Within rev-vdW-DF2, AlAg$_{2}$F$_{5}$ (space group I4mm) (remark: doubtful) is found to have an atomic volume of 15 Å^3/atom.
Ag substituting for Cu in Rb2CuCl2Br2 (space group P21/c) (1 in 4) was studied in MS-PBEl (remark: doubtful: it includes the strain energy of another functional's geometry), where its substitutional energy equals -0.3 eV.